Simulation summary

Calculations on a neutral vacancy on the In sublattice in Ag2 Ge1 In2 O6 (space group No. 12) (33-atom simulation cell) with HSE06 (remark: doubtful: the k-mesh, or the interpolation on it, may be too coarse) yield a theoretical energy separation between the highest filled and lowest empty states of 0.042 eV.

Calculations on Se2 Ta1 (space group No. 12) with rVV10 yield a DOS within ~0.4 eV of EF of 0.433 states/eV per atom, a shear modulus (VRH average) of 27.10 GPa, a VRH-averaged elastic modulus E of 67.46 GPa and an isotropic Poisson ratio (VRH) of 0.245.

With PBEsol+DMFT, we obtain for Al4 Cr1 Hf1 (space group No. 51) a largest local d moment surviving at long times in the paramagnet of 1.124 μB, a largest instantaneous d-shell magnetic moment of 2.236 μB and a ratio of the quasiparticle effective mass to the band mass of 2.213.

Calculations on an Au1 Ta1(110) slab (space group No. 123) (12.2 Å thick) with HSE12s yield a theoretical E_gap of 0.00 eV.

Calculations on Al2 As1 Ga1 In3 P3 Sb2 (space group No. 146) with PET-OMat-S (machine-learned potential) yield a mean atomic volume of 27.0 Å^3/atom.

Calculations on a neutral vacancy on the Ta sublattice in Ga1 O4 Ta1 (space group No. 30) (24-atom simulation cell) with r²SCAN+D3(BJ)-ATM yield a net magnetic moment of the simulation cell (spin only) of 5 μB and a largest local magnetic moment (spin contribution) of 0.959 μB.

With PBEsol, we obtain for the (110) surface of InAlS2 (space group C2/m) (5.1 Å film) an E_vac − E_VBM of 5.41 eV.

Calculations on neutral Cu in an interstitial position in ordered Mg0.4Zn0.6S0.8Te0.2 (space group No. 8) (30-atom simulation cell) with LDA (remark: doubtful: the moment doesn't fit the electron count, so bands are partly filled on this k-mesh) yield a theoretical energy separation between the highest filled and lowest empty states of 0.000 eV.

Calculations on the (110) surface of Ag7Cu3 (space group P4/mmm) (8.1 Å film) with HSE06 yield a DOS within ~0.2 eV of EF of 0.258 states/eV per atom.

Calculations on Co replacing Ni in In1 Ni4 Zr1 (space group No. 216) (1-in-16 replacement) with r²SCAN+rVV10 yield a DOS within ~0.4 eV of EF of 0.810 states/eV per atom.

With r2SCAN, we obtain for Sc5Ni2Sn (space group Fmmm) an a-axis length of 10.17 angstrom, a b lattice parameter of 10.17 angstrom and a c-axis length of 12.39 angstrom.

Calculations on a neutral vacancy on the Nb sublattice (site 2 of 4) in Cr3 N4 Nb4 W1 (space group No. 99) (48-atom simulation cell) with HSE06 yield a DOS within ~0.4 eV of EF of 0.296 states/eV per atom.

Calculations on ScCo4Au (space group F-43m) with r2SCAN yield a DOS within ~0.4 eV of EF of 0.974 states/eV per atom, a spin polarisation near the Fermi level of -64.77 % and a largest local magnetic moment (spin contribution) of 1.792 μB.

Calculations on Au1 La1 Y1 Zn1 (space group No. 216) with HSE06 yield a DOS within ~0.4 eV of EF of 0.638 states/eV per atom.

Calculations on Ti2MoAl2 (space group P-1) with MS-B86bl yield a DOS within ~0.4 eV of EF of 0.707 states/eV per atom.

With r2SCAN, we obtain for a neutral Pt-on-Y antisite in Pt1 Rh1 Y1 (space group No. 74) (36 atoms per supercell, pure elements as reference) a defect formation energy of 1.38 eV.

With OFR2, we obtain for Al4PAsSb2 (space group Amm2) an electron band mass of 0.20 mₑ.

With HSEsol, we obtain for an Al2 Ga1 P1 Sb2(010) slab (space group No. 8) (4.2 Å thick) a theoretical direct band gap of 2.229 eV.

Calculations on Br replacing Se (site 3 of 4) in Cs1 Se8 Ti5 (space group No. 12) (1-in-16 replacement) with HSE06 yield a DOS within ~0.4 eV of EF of 0.333 states/eV per atom.

With PET-OMat-S (machine-learned potential), we obtain for the (100) surface of W2NiP3 (space group C2/m) (12.1 Å film) a surface energy of 1.70 J m⁻².

With HSE06, we obtain for a neutral Al-on-Ga antisite in ordered HfGa0.5Al1.5 (space group No. 166) (24-atom simulation cell) a DOS within ~0.4 eV of EF of 0.252 states/eV per atom.

Calculations on a neutral vacancy on the Ge sublattice (site 1 of 3) in Ge4 Ni3 Pt1 Sr2 (space group No. 115) (30-atom simulation cell) with r2SCAN yield a DOS within ~0.4 eV of EF of 0.625 states/eV per atom.

Calculations on Zn replacing Cu in stannite-type Cu2HgGeS4 (1-in-8 replacement) with N12 yield a theoretical largest energy gap near the Fermi level of 0.245 eV and a theoretical energy separation between the highest filled and lowest empty states of 0.000 eV. In the lab, undoped Cu2HgGeS4 (high-temperature orthorhombic, Pmn21) shows a band gap of 1.6 eV.

With MACE-MPA-0 (machine-learned potential), we obtain for Mo5 Ni4 Ru6 Ta1 (space group No. 42) a heat of formation of 0.06 eV/atom.